Simulation summary

Formula	Symmetry	Case	Theory	Remark	Highest optical phonon frequency at Γ [cm^-1]
PtAgB2F8	P-3m1	-	SevenNet-l3i5 (machine-learned potential)	without LO-TO splitting	1006
ScGaCl6	C2	-	PET-MAD-S 1.6+D3(BJ) (machine-learned potential)	without LO-TO splitting	340
Lu1 Ni1 Pb1	No. 186	-	PET-OMat-S (machine-learned potential)	without LO-TO splitting	167
Ge1 Mn2 Ru4 Si1	No. 123	-	r2SCAN meta-GGA	without LO-TO splitting	344
Al1 As2 Ga2 P1	No. 156	-	PET-OMAD-S (machine-learned potential)	without LO-TO splitting	409
S6 Se1 Te1 Zn8	No. 6	-	Stillinger-Weber (force field)	without LO-TO splitting	458
Ge1 Nb3 O6	No. 182	-	MACE-MPA-0 (machine-learned potential)	without LO-TO splitting	594
C3 N1 Sc5	No. 186	-	PET-MAD-S 1.6+D3(BJ) (machine-learned potential)	without LO-TO splitting	624
Cr1 Fe5 Ni1	No. 160	-	MACE-MPA-0 (machine-learned potential)	without LO-TO splitting	213
Pb1 Te2 Zn1	No. 160	+2% equibiaxial strain in (0001), other strain components zero	HSE06+D3	without LO-TO splitting	205
Cr5 Cu1	No. 123	-	SevenNet-l3i5 (machine-learned potential)	without LO-TO splitting	325
Pt1 Ta2	No. 139	-	DFT (PBEsol)	without LO-TO splitting	179
Al2 Ni3 Pd1 Zr2	No. 156	-	EAM (force field)	without LO-TO splitting	298
Mn4HgGaC2	P-6m2	-	MACE-MPA-0 (machine-learned potential)	without LO-TO splitting	522
Co1 Rh5	No. 164	-	MACE-MPA-0 (machine-learned potential)	without LO-TO splitting	244
Ga2 In1 Te3	No. 12	-	PET-OMAD-S+D3(BJ) (machine-learned potential)	without LO-TO splitting	259